DFT results

r2SCAN+rVV10 on rev-vdW-DF2 geometries gives an ordered monolayer of the alcohol C18H38O (R-OH → RO* + H*, R = octadecyl, H* on a surface anion) on uncoated AlN(10-10) substrate (areal density 2.59 nm⁻², 2-molecule supercell) (remark: this kind of calculation missed its lab check; such changes were mostly too negative) a surface-dipole contribution to the work function change on coating (vacuum-level step, no band bending) of -0.21 eV.
optB86b-vdW on r2SCAN geometries gives Ir diffusing by the vacancy mechanism in Nb<sub>2</sub>N (P-31m) (at a Nb lattice site with a paired Nb vacancy, rich limits bounded by the pure elements or by spontaneously forming vacancies, no competing compounds included) (remark: the same calculation in r2SCAN missed its lab check; diffusion in real samples may be far faster) an E<sub>a</sub> for diffusion, equilibrium c<sub>v</sub>, Nb-rich of 5.46 eV and an E<sub>a</sub> for diffusion, equilibrium c<sub>v</sub>, N-rich of 3.88 eV.
ωB97M-V//ωB97X-D3(BJ) gives the insertion reaction GaF<sub>3</sub> + GeH<sub>2</sub> → Ga(GeH<sub>2</sub>F)F<sub>2</sub> in the gas phase an enthalpy of reaction at 298 K of -185.0 kJ mol⁻¹, a reaction Gibbs energy Δ<sub>r</sub>G at 100 °C and 1 bar of -132.9 kJ mol⁻¹, a reaction Gibbs energy Δ<sub>r</sub>G at 200 °C and 1 bar of -118.3 kJ mol⁻¹, a reaction Gibbs energy Δ<sub>r</sub>G at 300 °C and 1 bar of -103.7 kJ mol⁻¹ and a reaction Gibbs energy Δ<sub>r</sub>G at 400 °C and 1 bar of -89.2 kJ mol⁻¹.
PBEsol on rescaled r2SCAN geometries gives I trapped at a vacancy of Al in RuAl (Pm-3m) (I next to 8 Ru and 6 Al) (remark: not checked against measurements; the lowest interstitial has a host atom off its site, which may take a high barrier to reach; the small cell strains the interstitial, raising its energy; the lone vacancy reconstructs, with one Ru atom moved from its own site to a site of Al) a ZPE-uncorrected E<sub>bind</sub>(I_i–vacancy) with attraction taken as positive of 8.82 eV and an energy released when the vacancy captures an interstitial I atom (positive if exothermic, with r²SCAN zero-point correction) of 8.82 eV.